DFT results

With LDA, we obtain for CsKH6SnO6 (No. 146) a calculated minimum direct band gap of 3.526 eV. With PET-MAD-S 1.6 (machine-learned potential), we obtain for TaTiGeSi3 (No. 5) a lowest zone-centre optic mode frequency (negative when imaginary) of 136.4 1/cm. Calculations on RuNiAl2 (P4/mmm) with PBEsol yield a volume of 12.5 Å3/atom. With PBEsol, we obtain for GaAlPAs (No. 160) (remark: without LO-TO splitting) a highest optical phonon frequency at Γ of 420 1/cm. Calculations on Ga5AlN6 (Cm) with PBE yield an average electron effective mass of 0.18 m_0. With PBE, we obtain for a sheet of SnZnSe2 (on the lattice of SnZnS2) (remark: doubtful) an electron affinity χ of 3.85 eV. With PET-MAD-S 1.6 (machine-learned potential), we obtain for Na2TlAlCl6 (No. 123) a lowest zone-centre optic mode frequency (negative when imaginary) of -304.8 1/cm. With PBEsol, we obtain for TlHg3 (Pm-3m) (on the lattice of MgHg3) (remark: doubtful) an average v_F of 13.90 10⁵ m/s. Calculations on SnSi5Ge6 (C2) (+2% uniaxial strain along [010]) with HSE06@PBE yield a calculated minimum direct band gap of 0.955 eV. Calculations on TaNiGa2 (No. 139) (cell parameters taken from TaNiAl2) with PBE yield a D(E) averaged from about 0.2 eV below to about 0.2 eV above E_F of 1.136 states/eV per atom, an average v_F of 2.327 10⁵ m/s and a highest spin moment of any atom of 0.000 Bohr magnetons. With PBEsol, we obtain for VSiC2 (No. 6) a D(E) averaged from about 0.4 eV below to about 0.4 eV above E_F of 0.299 states/eV per atom. Calculations on BaLa2ZrO6 (No. 14) (-3% uniaxial deformation along [010], cell otherwise fixed) with PBEsol yield an E(ε) − E(0) of 6.902 meV atom⁻¹ and a tension-positive uniaxial stress of -4.042 GPa.